| formula | space group | case | functional | remark | formation energy [eV] |
|---|---|---|---|---|---|
| monoclinic MgCd5Te6 | P2 | neutral Cd antisite on the Te site (next to 4 Cd), 24-atom cell, from the pure elements | LDA | doubtful: it includes the strain energy of another functional's geometry | 2.97 |
| triclinic Mg10LaPd2 | P-1 | neutral vacancy on the Mg sublattice (10-fold site), 26-atom cell, from the pure elements | mBEEF | doubtful: it includes the strain energy of another functional's geometry | 0.92 |
| orthorhombic Ir5AuZn6 | Immm | neutral Au antisite on the Ir site (site 1 of 3), 24-atom cell, from the pure elements | r2SCAN+SOC | doubtful: it includes the strain energy of another functional's geometry | -0.42 |
| tetragonal Ca3YPt4 | I4/mmm | neutral vacancy on the Pt sublattice, 32-atom cell, from the pure elements | optB88-vdW | doubtful: it includes the strain energy of another functional's geometry | 2.02 |
| monoclinic ordered InSe0.75S0.25 | Pm | neutral vacancy on the S sublattice, 32-atom cell, from the pure elements | PET-OMat-S+D3(BJ) (machine-learned potential) | - | 2.48 |
| tetragonal WRu3Si2 | P4/mmm | neutral vacancy on the Ru sublattice (13-fold site), 24-atom cell, from the pure elements | PET-OMAD-S (machine-learned potential) | - | 2.74 |
| hexagonal HfCu2Al | P63/mmc | neutral vacancy on the Cu sublattice, 32-atom cell, from the pure elements | PBEsol | - | 1.44 |
| triclinic CdAl2S3Se | P1 | neutral S antisite on the Se site, 35-atom cell, from the pure elements | vdW-DF-C09 | doubtful: it includes the strain energy of another functional's geometry | -0.61 |
| tetragonal SrLa4Te5 | I4/mmm | neutral native Sr interstitial, 30-atom cell, from the pure elements | r²SCAN | - | 4.18 |
| hexagonal Nb2Cr3Si | P63/mmc | neutral Cr antisite on the Nb site, 36-atom cell, from the pure elements | PBEsol | - | 1.36 |
| tetragonal ScPd9Ag2 | P4/mmm | neutral Ag antisite on the Pd site (site 1 of 4), 24-atom cell, from the pure elements | r2SCAN+SOC | doubtful: it includes the strain energy of another functional's geometry | 0.53 |
| tetragonal La8Sb5Te | I-4 | neutral vacancy on the Sb sublattice (site 1 of 2), 28-atom cell, from the pure elements | r2SCAN+D3(BJ) | - | 4.23 |